First-principles data

At the PBEsol level, Ir3Co4Pt in #99 shows a volume of 12.4 Å3/atom.
At the PBEsol level, Li3CrO8 in I-42m shows a volume of 9.7 Å3/atom.
According to rev-vdW-DF2, MnS6F2 in #12 ((010) biaxial strain, ε_∥ = -3.6%, ε_⊥ = 0) has a magnetic moment of 0.56 μB/atom.
At the MGGAC level, Fe5PtCoNi3 in #99 (ε_biax = -0.8% in the (001) plane) shows a magnetic moment of 1.86 μB/atom.
According to LAK, ZrSn2PtSe8 in P2/m (at 3 GPa) has a calculated minimum vertical band gap of 0.739 eV.
At the PBEsol level, Ca2PH in #129 (remark: without LO-TO splitting) shows a maximum zone-center phonon frequency (no LO-TO splitting) of 1124 cm^-1.
According to r²SCAN, Fe9Al2Ge in #164 has an average DOS within approximately ±0.4 eV of the Fermi level of 0.435 states/eV per atom, a spin polarization P close to the Fermi level of -24.88 % and a max. atomic spin moment m_s of 2.604 μB.
According to HSE06, Sc3AlTe6 in #148 has a calculated minimum vertical band gap of 1.553 eV.
According to PBEsol, Ag2ZnSiSSe3 in Cm (+1.2% biaxial strain in the (001) plane) has a strain energy of 1.737 meV atom⁻¹ and a direction-averaged in-plane stress σ_ip (positive for tension) of 1.070 GPa.
According to MS-B86bl, C10H9IN2O in P-1 has a calculated band gap E_g of 3.28 eV.
At the PBEsol level, Pb4CdS4Te in I4/m (+1% uniaxial strain along [100], other dimensions held) shows a calculated band gap E_g of 0.46 eV.
At the r²SCAN level, C10H6As4O4 in #69 (ε_biax = +2.4% in the (001) plane) shows an average DOS within approximately ±0.4 eV of the Fermi level of 0.050 states/eV per atom.
According to r²SCAN, BiAsS in #62 has a density of 6.825 g/cm^3, an average nearest-neighbour interatomic distance of 2.582 Å, a length of lattice vector a of 8.051 Å, a lattice parameter b of 3.792 Å, a c-axis length of 10.07 Å and an average distance from the S site to its 2 nearest neighbors of 2.624 Å.
At the HSE06 level, In2Ga4PSb5 in #8 (fixed In2Al4PSb5 cell) shows a calculated minimum vertical band gap of 0.406 eV.
According to HSE06, CdPt5Pd2 in I4/mmm (+1.8% shear strain between [001] and [100]) has an average DOS within approximately ±0.2 eV of the Fermi level of 0.659 states/eV per atom and a σ_shear of 1.188 GPa.
According to PBEsol, CdZrN2 in I41/amd has a calculated band gap E_g of 0.57 eV.
According to PBEsol, Y6P3As2Bi in #12 has an average DOS within approximately ±0.4 eV of the Fermi level of 0.155 states/eV per atom.
According to AM05, Li14Mn2O9 in #147 (ε_biax = +3% in the (0001) plane) has a max. atomic spin moment m_s of 4.148 μB.
According to rVV10, C16H4F6P2Se2 in #2 (at 6 GPa) has a volume of 10.5 Å3/atom.
According to B1WC, F in #87 has a calculated minimum vertical band gap of 5.965 eV.
According to evGW0@r2SCAN, AgInTe2 in #29 has an E_onset (α = 10 μm⁻¹) of 1.573 eV, an optical reflectance for 589 nm light of 30.72 %, a real part of the complex refractive index at 589 nm of 3.073, an extinction coefficient at 589 nm of 1.075, a real part of the complex refractive index at 193 nm of 1.415 and an extinction coefficient at 193 nm of 2.071. Measurements on AgInTe2 (chalcopyrite, I-42d) find a refractive index of 3.4.
At the PBEsol level, PrRhNiGeSb in #129 shows a formation enthalpy of -0.78 eV per atom.
According to PBEsol+D3, rhombohedral LaAlO3 has a formation enthalpy of -3.58 eV per atom. As measured, it has a formation enthalpy of -3588 kJ/mol for La2Al2O6 (298 K).
At the PBEsol level, 2H-GeC shows a volume of 11.9 Å3/atom.